DFT results

crystal, case, functional, remark, energy of the activated complex relative to the free gas and the bare glass [eV], ΔE‡ relative to the molecule's lowest minimum beside the bond [eV]
amorphous sp²-bonded BN, "reaction B-N + H2 → B-H + H-N of one molecule with one B-N bond, at one 1.51 Å bond picked for a low transition state and for a low product, with the attacked B bonded to 3 N, and the leaving N to 3 B at angles of 105° and 135° to the bond", r²SCAN on r²SCAN+rVV10 geometries, "barely checked against measurements; the glass is a bond-switching model; probably about 0.2 eV too low, to judge by coupled cluster on molecules", 1.11, 0.91